{"compound": "Th at the Σ5 (310)[001] symmetric tilt grain boundary in fcc Ir", "system": "one solute atom per 0.94 nm²", "method": "r²SCAN", "remark": "not checked against measurements", "segregation energy to the free surface, referenced to a substitutional solute in bulk Ir, without solute migration to another surface site after cleavage (negative favours segregation) [eV]": -5.12}